Calculated properties

Al2Ba3Ge2 [Immm, No. 71] by r²SCAN => dω_max/dP 9.8 cm-1/GPa, γi of the highest-frequency mode 0.98, minimum of −∂ln ωi/∂ln V over modes with ωi ≥ 50 cm-1 0.2, modulus of volume elasticity 36 GPa
wurtzite-derived WZn3N4 by r²SCAN => dω_max/dP 3.2 cm-1/GPa, γi of the highest-frequency mode 0.59, minimum of −∂ln ωi/∂ln V over modes with ωi ≥ 50 cm-1 -0.7, modulus of volume elasticity 162 GPa
stannite SnCdCu2S4 [I-42m, No. 121] by r²SCAN => dω_max/dP 6.7 cm-1/GPa, γi of the highest-frequency mode 1.40, minimum of −∂ln ωi/∂ln V over modes with ωi ≥ 50 cm-1 -1.6, modulus of volume elasticity 72 GPa
breyite (CaSiO3) by r²SCAN => dω_max/dP 6.6 cm-1/GPa, γi of the highest-frequency mode 0.50, minimum of −∂ln ωi/∂ln V over modes with ωi ≥ 50 cm-1 0.1, modulus of volume elasticity 80 GPa [lab value: CaSiO3 (perovskite, Pm-3m): bulk modulus = 246 GPa (from high-pressure compression data, K0' = 4, not quenchable)]
cubic Al3Ti by r²SCAN => dω_max/dP 5.4 cm-1/GPa, γi of the highest-frequency mode 1.72, minimum of −∂ln ωi/∂ln V over modes with ωi ≥ 50 cm-1 1.54, modulus of volume elasticity 116 GPa [lab value: Al3Ti (tI8, I4/mmm): bulk modulus = 105.6 GPa (polycrystal, average of single-crystal constants)]
L21 MnRu2Si by r²SCAN => dω_max/dP 2.6 cm-1/GPa, γi of the highest-frequency mode 2.19, minimum of −∂ln ωi/∂ln V over modes with ωi ≥ 50 cm-1 1.9, modulus of volume elasticity 257 GPa
VS [P63/mmc] by r²SCAN => dω_max/dP 5.2 cm-1/GPa, γi of the highest-frequency mode 1.42, minimum of −∂ln ωi/∂ln V over modes with ωi ≥ 50 cm-1 1.28, modulus of volume elasticity 96 GPa
Co2LaGe2 [I4/mmm, No. 139] by r²SCAN => dω_max/dP 3.9 cm-1/GPa, γi of the highest-frequency mode 1.50, minimum of −∂ln ωi/∂ln V over modes with ωi ≥ 50 cm-1 1.3, modulus of volume elasticity 104 GPa
PbK4F6 [R-3c, No. 167] by r²SCAN => dω_max/dP 9.7 cm-1/GPa, γi of the highest-frequency mode 0.67, minimum of −∂ln ωi/∂ln V over modes with ωi ≥ 50 cm-1 0.4, modulus of volume elasticity 25 GPa
Pd3Se2 [R32] by r²SCAN => dω_max/dP 3.8 cm-1/GPa, γi of the highest-frequency mode 1.75, minimum of −∂ln ωi/∂ln V over modes with ωi ≥ 50 cm-1 0.92, modulus of volume elasticity 97 GPa
ScAlO3 perovskite [Pnma] by r²SCAN => dω_max/dP 4.3 cm-1/GPa, γi of the highest-frequency mode 1.34, minimum of −∂ln ωi/∂ln V over modes with ωi ≥ 50 cm-1 0.88, modulus of volume elasticity 226 GPa [lab value: bulk modulus = 218 GPa (GdFeO3-type perovskite, isothermal, from high-pressure compression)]
WHfMn2O8 [Cmmm, No. 65] by r²SCAN+U => dω_max/dP 3.1 cm-1/GPa, γi of the highest-frequency mode 0.53, minimum of −∂ln ωi/∂ln V over modes with ωi ≥ 50 cm-1 -3.9, modulus of volume elasticity 140 GPa
NiBa3O4 [R-3, No. 148] by r²SCAN+U => dω_max/dP 4.8 cm-1/GPa, γi of the highest-frequency mode 0.63, minimum of −∂ln ωi/∂ln V over modes with ωi ≥ 50 cm-1 -0.1, modulus of volume elasticity 76 GPa
Ru2Tb2O7 [Fd-3m, No. 227] by r²SCAN => dω_max/dP 5.0 cm-1/GPa, γi of the highest-frequency mode 1.53, minimum of −∂ln ωi/∂ln V over modes with ωi ≥ 50 cm-1 0.44, modulus of volume elasticity 212 GPa
Pt2Te [P6_3/mmc, No. 194] by r²SCAN => dω_max/dP 2.6 cm-1/GPa, γi of the highest-frequency mode 2.60, minimum of −∂ln ωi/∂ln V over modes with ωi ≥ 50 cm-1 2.0, modulus of volume elasticity 162 GPa
InMgAg2F7 [Imma, No. 74] by r²SCAN => dω_max/dP 8.6 cm-1/GPa, γi of the highest-frequency mode 1.10, minimum of −∂ln ωi/∂ln V over modes with ωi ≥ 50 cm-1 -1.9, modulus of volume elasticity 72 GPa